DFT results

AFQMC on cohesion (with the RPA's size correction) predicts that tetragonal Be₂SiO₄ [I-42d, No. 122] has an E_coh (AFQMC) of 6.27 eV atom⁻¹ and a relative correlation contribution to the cohesive energy of 27 %.
r2SCAN+rVV10 predicts that Mg5Se3 [P-3m1] has a calculated minimum direct energy gap of 0.69 eV.
r²SCAN predicts that Zr2W3B3 [P2/m] has a net magnetic moment μ of 0.00 μ_B/atom.
r2SCAN+U gives tetragonal MnF₃ [I4₁/a, No. 88] a ΔE_f of -2.75 eV atom⁻¹. Experiment gives MnF3 (C2/c) a formation enthalpy of -1071 kJ/mol (298.15 K).
PBEsol gives cubic ScTi₄Cu₈Zn₃ [Pm-3m, No. 221] a compression modulus of 138 GPa.
HSE06 gives tetragonal Be₃As₂ [I-42d, No. 122] a calculated minimum direct energy gap of 1.11 eV.
r2SCAN+DMFT at 600 K with a fixed double counting predicts that WCo4Pd5 [Cmmm] (double counting: fixed, bands: r2scan, kelvin: 600) has a proportion of states on the magnetic ions at the poorer edge of the DMFT band gap, defined as 0 if the gap is absent or set by a broad band of 0.00 %.
vdW-DF-cx gives GeTeSe [P21/m] a ΔE_f of -0.11 eV atom⁻¹.
r2SCAN+rVV10 gives monoclinic MgSc₂HfSe₆ [C2/m, No. 12] (without spin polarization) a calculated minimum direct energy gap of 1.75 eV.
r2SCAN+rVV10 gives monoclinic Ga₄Al₂Te₃S₃ [Cm, No. 8] a cell volume per atom of 27.0 Å³/atom.
r²SCAN gives tetragonal BaZnO [P4/nmm, No. 129] a net magnetic moment μ of 0.00 μ_B/atom.
r²SCAN gives orthorhombic Mn₂Pt [Immm, No. 71] a ΔE_f of -0.58 eV atom⁻¹.
r²SCAN gives orthorhombic Sr₂FeAuS₄ [Cmcm, No. 63] a net magnetic moment μ of 0.00 μ_B/atom.
r²SCAN predicts that tetragonal Mn₆AlSb [P4/mmm, No. 123] has a cell volume per atom of 15.3 Å³/atom.
r²SCAN predicts that L12 Pd₃Sn [Pm-3m, No. 221] has a compression modulus of 167 GPa.
r²SCAN gives monoclinic LiTiO₂ [Cm, No. 8] a net magnetic moment μ of 0.00 μ_B/atom.